1. PaVO5 [C2/c]: r²SCAN m_e* 4.70 m_e
2. BaZnBe2O4 [P-62c]: r2SCAN + spin-orbit coupling spin splitting ΔE_VB 0.00 meV, conduction band spin-splitting energy 0.00 meV
3. LiScVO4 [Imma]: r2SCAN+U E_f -2.95 eV atom⁻¹
4. CaLaNi6Pt2B2 [P6/mmm]: r²SCAN DOS at the Fermi level 0.36 per eV per atom
5. BaHf15O31 [P1]: r²SCAN energy separation between the two highest valence bands 0.03 eV
6. α-neodymium: r²SCAN Nd 5d orbital occupancy per atom 2.2, mean energy of the filled neodymium 5d states measured from the Fermi level -0.92 eV
7. KMnSbSe3 [P21/m]: r2SCAN+rVV10 shortest Mn–Se bond length 2.51 Å, shortest Sb–Se bond length 2.61 Å, shortest K–Se bond length 3.31 Å
8. Ca2Au2Bi [Cmmm]: r2SCAN+rVV10 reflectance dip wavelength 520 nm, R at the reflectance dip 41 %
9. Cr2Rh3Ir3 [Pmmm]: r²SCAN density of states at the Fermi level with spin-orbit coupling 0.88 per eV per atom, spin-orbit-corrected cohesive energy E_coh 5.44 eV atom⁻¹
10. V2Co9Pd [P4/mmm]: r²SCAN reflectance dip wavelength 490 nm, R at the reflectance dip 61 %
11. ScTaGe [P4/nmm]: r²SCAN spectral reflectance R(λ) at 450 nm 49 %, spectral reflectance R(λ) at 550 nm 50 %, spectral reflectance R(λ) at 633 nm 52 %, spectral reflectance R(λ) at 650 nm 53 %
12. Ba2SrPt9 [R-3m]: r²SCAN modulus of rigidity 52.3 GPa, Young's modulus 139 GPa, ν 0.33, crystal density 14.6 g cm⁻³, bulk modulus 136 GPa, universal elastic anisotropy index 0.16
13. C29H35NO6 [P1]: r2SCAN+rVV10 m_e* 18.00 m_e
14. Fe3Cu [Cmmm]: r²SCAN μ_0M_s 2.01 T, spin polarisation at the Fermi level -39 %
15. BaCo(SO4)2 [P-1]: r2SCAN+U shortest S–O bond length 1.45 Å, shortest Co–O bond length 2.03 Å, shortest Ba–O bond length 2.73 Å
16. RaBe2N2 [I4/mcm]: r²SCAN E_f -1.04 eV atom⁻¹